{"formula": "CuGaPd₆", "sg": "No. 123", "case": "neutral Pd-on-Ga antisite, 32-atom cell", "xc": "r²SCAN", "D(E) averaged from about 0.4 eV below to about 0.4 eV above EF [states/eV per atom]": 0.892}
{"formula": "CrB-type SiZr", "case": "Sn substituting for Si, 1 in 12", "xc": "r2SCAN-L", "D(E) averaged from about 0.4 eV below to about 0.4 eV above EF [states/eV per atom]": 0.364}
{"formula": "Mn4NiAuN2", "sg": "P-6m2", "case": "Co substituting for Ni, 1 in 4", "xc": "WC", "D(E) averaged from about 0.4 eV below to about 0.4 eV above EF [states/eV per atom]": 0.641, "spin polarisation of the electronic states near the Fermi level [%]": -32.07, "total magnetic moment per cell [μ_B]": 46, "highest spin moment of any atom [μ_B]": 2.730}
{"formula": "Mg5RhAg", "sg": "P4/mmm", "case": "Pb substituting for Ag, 1 in 4", "xc": "LAK", "D(E) averaged from about 0.4 eV below to about 0.4 eV above EF [states/eV per atom]": 0.377}
{"formula": "MnRh₃Zr₄", "sg": "No. 123", "case": "Ta substituting for Zr (8-fold site), 1 in 16", "xc": "r2SCAN+SOC", "D(E) averaged from about 0.4 eV below to about 0.4 eV above EF [states/eV per atom]": 0.737}
{"formula": "InLu₂Ni₂", "sg": "No. 127", "case": "Mg substituting for In, 1 in 6", "xc": "SG4", "D(E) averaged from about 0.4 eV below to about 0.4 eV above EF [states/eV per atom]": 0.697}
{"formula": "L12 Co₃V", "xc": "SOGGA", "D(E) averaged from about 0.4 eV below to about 0.4 eV above EF [states/eV per atom]": 1.005}
{"formula": "AsBiRh₂", "sg": "No. 14", "xc": "GGA-PBEsol", "D(E) averaged from about 0.4 eV below to about 0.4 eV above EF [states/eV per atom]": 0.546}
{"formula": "Hf2Zr2CN3", "sg": "P3m1", "case": "Sn substituting for Zr (next to 6 N), 1 in 8", "xc": "LAK", "D(E) averaged from about 0.4 eV below to about 0.4 eV above EF [states/eV per atom]": 0.263}
{"formula": "Al₅Ba₄CaSn", "sg": "No. 187", "case": "Zn substituting for Sn, 1 in 4", "xc": "r²SCAN", "D(E) averaged from about 0.4 eV below to about 0.4 eV above EF [states/eV per atom]": 0.382}
{"formula": "HfW2TiSi4", "sg": "Pm", "case": "Sb substituting for Si (site 1 of 4), 1 in 16", "xc": "LDA", "D(E) averaged from about 0.4 eV below to about 0.4 eV above EF [states/eV per atom]": 0.430}
{"formula": "MgMnP", "sg": "No. 129", "case": "Ag substituting for Mg, 1 in 8", "xc": "HSEsol", "D(E) averaged from about 0.4 eV below to about 0.4 eV above EF [states/eV per atom]": 0.218, "spin polarisation of the electronic states near the Fermi level [%]": -54.77, "total magnetic moment per cell [μ_B]": 32.61, "highest spin moment of any atom [μ_B]": 3.991}